Simulation summary

With r2SCAN+rVV10//rev-vdW-DF2, we obtain for the CH3CH2OH* → CH2CH2OH* + H* step on the (0001) facet of Ru precovered with 1.3 DMPD per nm² (1.59 nm² cell, dmpd: 2,4-dimethylpentadienyl) (remark: the same calculation in rev-vdW-DF2 missed its lab check on clean surfaces' barriers; the clean surface's cell may differ in width) an energy of the transition state less that on the clean surface, both relative to the gas of 0.21 eV.